[optB88-vdW//r2SCAN+rVV10] clean Co(0001) surface, reaction MoO2Cl2 → MoOCl2* + O* at a full inhibitor layer of ethanol (bound by EtOH → C2H5O* + ½ H2; 5.4 per nm²), less one molecule per cell,, lateral cell area: 1.47 nm² (remark: not checked against measurements; its electronic state is in doubt; the reference layer relaxed to a lower form): reaction energy before product desorption, relative to the separated reactants = -0.82 eV
[optB88-vdW//rev-vdW-DF2] atomic O adsorbed on Ir(111) precovered with 2.9 CH2CHCH2 per nm², 1.03 nm² cell (remark: the same calculation in rev-vdW-DF2 missed its lab check on clean surfaces): formation energy (reference species: H2O(g), H2(g)) = 0.30 eV, ΔE_ads relative to the clean surface (positive = weaker adsorption) = -0.10 eV
[r2SCAN+rVV10] slab model of the orthorhombic Pca21 Hf0.5Zr0.5O2 (010) surface (free-standing, 6 cation layers), polar axis [001], Hf planes alternating with Zr planes, O → 2 Cl substitution at a coverage of 1 per 27 Å² on each surface (remark: not checked against measurements): ECN of cation layer 1 from each surface, averaged over the two sides = 6.2, ECN of cation layer 2 from each surface, averaged over the two sides = 6.8, ECN of cation layer 3 from each surface, averaged over the two sides = 6.8
[rev-vdW-DF2] solid Ti(C10H11)Cl3 (C10H11 has SMILES c1cc2c([cH-]1)C1CCC2C1), molecular crystal, space group Pca21, 4 formula units per primitive cell (remark: this method missed its lab check on differences between like compounds; this functional's sublimation energies depend on the pseudopotentials): magnitude of the static lattice energy (vibrations neglected) = 110.8 kJ/mol, latent heat of sublimation at 298 K, estimated by subtracting 2RT from the static energy = 105.8 kJ/mol, E(unrelaxed isolated molecule) − E(crystal per molecule) = 113.2 kJ/mol, energy change on relaxing an isolated molecule from its crystal geometry = -2.4 kJ/mol
[HSE06 hybrid DFT] hexagonal La2O3, gallium interstitial defect, at the energy minimum of the migration path (remark: a rival form or path lies close; not checked against measurements): lowest diagonal component of the elastic dipole tensor in its principal axes, for charge state +1 and a Fermi level at the valence band edge (positive if it swells the crystal) = 9.1 eV, P_2 (principal elastic dipole components ordered P_1 ≤ P_2 ≤ P_3, positive = expansive), q = +1, E_F = E_VBM = 9.5 eV, largest principal elastic dipole component, q = +1, Fermi level referenced to and set at the VBM (positive sign for lattice dilation) = 18.0 eV
[r2SCAN ΔSCF on r2SCAN+rVV10 geometries] a-InGaZnO4 with OH coverage of 6.9 nm⁻², surface Ga atom (bonded to 4 O, and to O of the adsorbate; 2.4 Å below the adsorbate-free surface's top heavy atom) beside reacted hexafluoroacetylacetone (enol) (split into C5HF6O2 (on Ga) and H (on O)), adsorbed at an areal density of 0.86/nm² (remark: its lab check passed, but had no case like this; one small patch, and a learned potential made the glass; the surface is metastable, as it has a lower form; other products may be lower): Ga 2p3/2 BE shift from the substrate signal = 0.64 eV, initial-state Ga 2p3/2 chemical shift referenced to the substrate signal = 0.45 eV, final-state contribution to the Ga 2p3/2 core-level shift relative to the substrate peak = 0.19 eV
[r2SCAN-D4//ωB97X-D3(BJ)] gaseous Sb(OH)2, name: dihydroxoantimony (remark: not checked against measurements): vertical ionisation energy (VIE) = 7.91 eV, ionization energy (adiabatic) = 7.42 eV, vertical electron affinity = 0.67 eV, AEA = 0.96 eV, negative-ion vertical detachment energy = 1.11 eV
[r2SCAN meta-GGA] wurtzite AlN with Zn on 8.33% of the cation sites and Zr on 8.33% of the cation sites, (0001) film at -3% biaxial strain, one quasi-random Al40Zn4Zr4N48 cell (remark: not checked against measurements): clamped static relative permittivity perpendicular to the c axis = 8.55, ε_∥(0) for E ∥ c at fixed strain = 10.92
[B2GP-PLYP-D3(BJ)//ωB97X-D3(BJ)] gaseous SeO3, name: selenium trioxide (remark: not checked against measurements): ionization energy (adiabatic) = 12.53 eV, vertical electron affinity = 1.54 eV, negative-ion vertical detachment energy = 4.02 eV
[PBEsol on HSE06 geometries] Si, substitutional indium impurity paired with a substitutional tin impurity, charge 0, spin 1/2, about C3v symmetry, nucleus: Si with 3 Si at 2.33 to 2.35 Å and 1 In at 2.51 Å, 4.14 Å from the atom with the most spin, mean of 3 alike (remark: the isotropic part lacks core polarization): ²⁹Si isotropic hyperfine coupling constant = -0.77 MHz, axial component b of the ²⁹Si hyperfine tensor (A∥ = a + 2b) = -3.35 MHz
[scalar-relativistic r2SCAN] an isolated pair of neutral B and Ag atoms, lowest electronic state found: HOMO level at 0.4 Å separation = -4.88 eV, HOMO level at 0.45 Å separation = -4.99 eV, HOMO level at 0.5 Å separation = -5.06 eV, HOMO level at 0.6 Å separation = -4.25 eV, HOMO level at 0.7 Å separation = -4.33 eV, HOMO level at 0.8 Å separation = -4.29 eV
[TASK on r2SCAN geometries] Sn-doped Si3Ge (P-4m2, 2.08% of Si sites substituted, 7.5×10²⁰ cm⁻³), ordered alloy, periodic array of neutral dopants, site beside 2 Si and 2 Ge, at the undoped r2SCAN lattice, site symmetry mm2, no spin-orbit coupling (remark: the same calculation in HSE06 missed its lab check; another form is close in energy, and other methods may prefer it): calculated energy gap change due to doping, between the band edges of host character = -0.025 eV
[RPBE ΔSCF on r2SCAN+rVV10 geometries] pristine NiSi(010) in the Pnma setting with b as the smallest lattice parameter, Al atom (bonded to 3 H and N, and to 2 Ni and Si of the surface) of intact adsorbed AlH3(NMe3), adsorbed at an areal density of 0.89/nm² (remark: its lab check passed, but had no case like this; the thin slab distorts; the surface is metastable, as it has a lower form; its calibration, in a metal, may not carry over; at best metastable, as a reacted form is lower): Al 2p3/2 XPS peak position on a Fermi-referenced binding-energy scale calibrated with one measured line = 73.85 eV
[HSE06-D3(BJ)//r2SCAN+rVV10] clean Si(001)-2×1 at an in-plane strain of +1.5%, reaction C (adatom) + Si (top layer) → C (top layer) + Si (adatom) (an adatom's exchange into the top layer), 2.44 nm² slab cell (remark: not checked against measurements; a bare dimer is flat rather than buckled in some state; on this stretched face a flat dimer may be lower): reaction energy (ΔE_rxn) = -0.54 eV
[ωB97M-V/C-PCM//B3LYP-D4] hydrolytic cleavage of the tin–oxygen bond of the SnO2 model compound Sn(OH)3-OSn(OH)3 by H2O in an aqueous medium, hydrolyzed in pure water, 4 more waters included explicitly (remark: this method missed its lab check; the metal has fewer neighbors than in many solids, so may react far more easily than its film; the metal may hold too few waters; ωB97M-V's barriers on metals are below measured ones; forms with a further bridge, which can be much lower, were left out): Gibbs energy of activation at 25 °C taken as the largest increase from the reactants or any preceding minimum = 44.4 kJ/mol, log₁₀(k_TST/s⁻¹) per bond (pure H₂O, 25 °C) = 5.0
[harmonic transition-state theory on rev-vdW-DF2] BH3* dissociation to BH2* + H* on B/Mo(110) with 23.2 B atoms/nm², simulation cell of 1.12 nm² in the surface plane (remark: this method missed its lab check on clean surfaces' barriers): log10 k_fwd (s⁻¹) at 200 °C = 12.5, log10 k_fwd (s⁻¹) at 300 °C = 12.6, log10 k_fwd (s⁻¹) at 400 °C = 12.7, log10 of the reactive sticking probability at 300 °C = 0.0
[r2SCAN meta-GGA] GaAs [F-43m], ordered alloy with Sb on 1 of 8 As sites, neutral Ga8As7Sb cell of symmetry F-43m, in shear on (111) along [11-2], other stresses relaxed: separation of the gallium–antimony neighbours most extended by the load when sheared to 17.5% strain = 2.611 angstrom, separation of the gallium–antimony neighbours most extended by the load when sheared to 21% strain = 2.622 angstrom, separation of the gallium–antimony neighbours most extended by the load when sheared to 24.5% strain = 2.633 angstrom, separation of the gallium–antimony neighbours most extended by the load when sheared to 28% strain = 2.647 angstrom, separation of the gallium–antimony neighbours most extended by the load when sheared to 31.5% strain = 2.664 angstrom, separation of the gallium–antimony neighbours most extended by the load when sheared to 35% strain = 2.683 angstrom
[ωB97M-V//ωB97X-D3(BJ)] gaseous CI3, name: triiodomethyl radical: energy change of the cation on relaxation from the neutral geometry = -0.05 eV, energy of the optimised anion relative to the vertically formed anion = -0.96 eV
[LAK on r2SCAN geometries] Ge (Fd-3m) with B on 3.12% of the Ge sites (1.4×10²¹ cm⁻³), periodic array of neutral dopants, at the undoped r2SCAN lattice, no spin-orbit coupling, conduction band edge taken at L (remark: the same calculation in HSE06 missed its lab check): band-filling shift of the absorption edge for as many holes in the rigid bands of the dopant-free host = 0.877 eV, hole optical mass from rigid-band filling of the pure host to the same carrier concentration = 0.327 m0, bare plasma frequency ω_p of the pristine host under rigid-band p-type doping to the same carrier density = 2.40 eV
[B2GP-PLYP-D3(BJ)//ωB97X-D3(BJ)] dissociative electron ionisation of isolated SnF(NH2)3 (products: SnF(NH2)2, NH2⁺, 2 e⁻) (remark: not checked against measurements): reaction threshold energy from thermochemistry at 0 K = 14.15 eV
[r2SCAN+rVV10] vertical heterostructure of MoS2, WS2 and MoS2 monolayers stacked AbA CaC AbA from the bottom up, site order bottom to top, uppercase = anion, coherently strained layers (remark: not checked against measurements): number of electrons transferred per unit area from layer 1 to layer 2 above it = -2.74 ×10¹² cm⁻², number of electrons transferred per unit area from layer 2 to layer 3 above it = 2.74 ×10¹² cm⁻²
[r2SCAN+rVV10//rev-vdW-DF2] NiCl2* + SiH3* → NiCl* + SiH3Cl* step on the (111) surface of NiSi2 with Si termination (remark: this method puts whole depositions too far uphill): ΔE of reaction with adsorbates at infinite separation = -0.05 eV
[HSE06 hybrid DFT] O_i near the a-Al2O3/a-InGaZn4O7 interface, depth of 5.4 Å in amorphous Al2O3 from interface 2, 1 O neighbor(s) in charge state +2, 4 Al neighbor(s) in charge state -2 (remark: one site in one model; a metastable level; not converged with the cell's size; its depth differs with its charge; this method missed its lab check; includes rebonding): vertical charge transition level above the VBM of amorphous InGaZn4O7 (charge -1 → -2) = 3.31 eV, reorganisation energy released in charge state -2 after vertical charge transition from -1 = 2.10 eV, configuration-coordinate difference ΔQ between the -1 and -2 charge states = 8.2 amu^½ Å
[rev-vdW-DF2] Hf(cyclo[CCHCHCHCH])Cl3 adsorbed on Si-terminated HfSi(210) (axes b < c < a): adsorbate Hf–C bond length = 2.62 angstrom, maximum C–C bond distance in the adsorbate = 1.46 angstrom, r_max(Hf–Cl), adsorbate-internal bonds = 2.49 angstrom